Calculated properties

We ran GGA-PBEsol on a sheet of Bi3GaTe6 (on the lattice of Bi3SbTe6) and found that its electron affinity (EA) is 4.95 eV.